Calculated properties

compound  system  method  remark  result
amorphous SiO₂ with a surface OH density of 4.1 nm⁻²  C atom (in C11H24N3Zr; bonded to 3 H and N; C-N 1.47 Å; one of 4 alike) of reacted ZrCp(NMe2)3 (turned into C11H24N3Zr (with H from the slab, on O)), coverage = 0.69/nm2  PBEsol ΔSCF on r2SCAN+rVV10 geometries  its lab check passed, but had no case like this; one small patch, and a learned potential made the glass; the surface is metastable, as it has a lower form; other products may be lower  core-level C 1s binding energy (from the vacuum level of the adsorbate-free surface, calibrated to one measured line) 290.67 eV
amorphous HfO₂ with a surface OH density of 6.7 nm⁻²  C atom (bonded to H and 2 O) of intact adsorbed HCOOH, coverage = 0.84/nm2  r2SCAN ΔSCF on r2SCAN+rVV10 geometries  its lab check passed, but had no case like this; one small patch, and a learned potential made the glass; at best metastable, as a reacted form is lower; less sure, as electrons probably drifted into a level that the hole pulls down  core-level C 1s binding energy (from the vacuum level of the adsorbate-free surface, calibrated to one measured line) 293.67 eV
clean (0001) surface of ruthenium  C atom (bonded to 4 C) of intact adsorbed tBuCOOH, coverage = 0.99/nm2  RPBE ΔSCF on r2SCAN+rVV10 geometries  its lab check passed, but had no case like this; the hole is probably overscreened in this small cell; a charge-transfer final state, so the main line may lie higher  core-level C 1s binding energy (from the Fermi level, calibrated to one measured line) 285.87 eV